DFT results

- ZnMoO<sub>4</sub> (zinc molybdate) [P2/c], (120)-oriented surface: r2SCAN surface energy γ 0.67 J m⁻²
- In<sub>2</sub>TeS<sub>4</sub> [I4/m], (101)-oriented surface: r2SCAN surface energy γ 0.34 J m⁻²
- ordered Mg<sub>0.25</sub>Zn<sub>0.75</sub>Te [P-43m], (211)-oriented surface: r2SCAN surface energy γ 0.48 J m⁻²
- Nb<sub>5</sub>Se<sub>2</sub> [I4/mmm], (001)-oriented surface: r²SCAN+rVV10 surface energy γ 0.27 J m⁻²
- Er₃TlN [Pm3̄m], (100) surface plane: r2SCAN surface energy γ 1.20 J m⁻²
- Cs3Ta(O2)4 [I-42m], (110) surface: r2SCAN (remark: may be polar) surface energy γ 0.43 J m⁻²
- Zr8C4N3 [C2/m], (001) surface: r2SCAN surface energy γ 1.72 J m⁻²
- Ti<sub>7</sub>Ni<sub>6</sub> [R-3m], (0001)-oriented surface: r2SCAN surface energy γ 2.15 J m⁻²
- YHf2N3 [P-3m1], (10-12) surface: r2SCAN surface energy γ 1.54 J m⁻²
- cubic BaZrO3 [Pm-3m], (210) surface: r2SCAN surface energy γ 1.44 J m⁻²
- Ba3ZnO4 [Pnma], (101) surface: r²SCAN+rVV10 surface energy γ 0.84 J m⁻²
- Li<sub>3</sub>BiS<sub>3</sub> [R-3], (10-11)-oriented surface: r2SCAN surface energy γ 0.40 J m⁻²
- Ga<sub>4</sub>GeAs<sub>2</sub>Te [I-42m], (102)-oriented surface: r²SCAN+rVV10 surface energy γ 0.79 J m⁻²
- PbTm₂S₄ [Pnma], (001) surface plane: r2SCAN surface energy γ 0.49 J m⁻²
- Ni<sub>5</sub>Rh<sub>4</sub> [I4/mmm], (101)-oriented surface: LDA surface energy γ 2.83 J m⁻²
- BaSrAuSi<sub>3</sub> [Fmmm], (012)-oriented surface: r2SCAN surface energy γ 0.79 J m⁻²
- Sc<sub>3</sub>ZrO [R3m], (01-18)-oriented surface: r2SCAN surface energy γ 1.22 J m⁻²
- LaNb<sub>2</sub>Ge<sub>2</sub> [I4/mmm], (105)-oriented surface: PBEsol surface energy γ 1.76 J m⁻²
- Ta<sub>2</sub>Pt<sub>3</sub>Se<sub>8</sub> [Pbam], (120)-oriented surface: r2SCAN (remark: may be polar) surface energy γ 0.22 J m⁻²
- Mg3Pd [P63/mmc], (11-20) surface: r2SCAN surface energy γ 0.95 J m⁻²
- ScNi<sub>2</sub>Si<sub>2</sub> [I4/mmm], (103)-oriented surface, without spin polarization: r2SCAN surface energy γ 1.63 J m⁻²
- ZrFe<sub>6</sub>Ge<sub>6</sub> [P6/mmm], (0001)-oriented surface: r2SCAN surface energy γ 1.37 J m⁻²
- InSn<sub>2</sub>Br<sub>5</sub> [I4/mcm], (211)-oriented surface: r²SCAN+rVV10 surface energy γ 0.25 J m⁻²
- ScHf<sub>3</sub> [P6<sub>3</sub>/mmc], (30-31)-oriented surface: r2SCAN surface energy γ 1.87 J m⁻²
- Fe<sub>4</sub>Al<sub>3</sub>Si [I4/mmm], (101)-oriented surface: r2SCAN surface energy γ 1.60 J m⁻²
- Ba<sub>2</sub>BiScO<sub>6</sub> [Fm-3m], (311)-oriented surface: r2SCAN surface energy γ 1.06 J m⁻²
- Cd<sub>2</sub>GeSe<sub>4</sub> [I-42m], (100)-oriented surface: r2SCAN surface energy γ 0.33 J m⁻²
- K<sub>2</sub>Ca<sub>2</sub>Si<sub>2</sub>O<sub>7</sub> [P-31m], (20-21)-oriented surface: r2SCAN surface energy γ 0.93 J m⁻²
- Hf<sub>2</sub>Pd<sub>3</sub>Zn [P4mm], (112)-oriented surface: r2SCAN surface energy γ 1.89 J m⁻²
- Ho<sub>2</sub>Cr<sub>2</sub>C<sub>3</sub> [C2/m], (001)-oriented surface: r2SCAN surface energy γ 1.60 J m⁻²
- Zr2Ni3P3 [Pnma], (103) surface, no spin: r2SCAN (remark: perhaps lowered by a distortion) surface energy γ 1.65 J m⁻²
- luzonite-type In<sub>0.75</sub>Ga<sub>0.25</sub>As [P-43m], (310)-oriented surface: r²SCAN+rVV10 surface energy γ 0.95 J m⁻²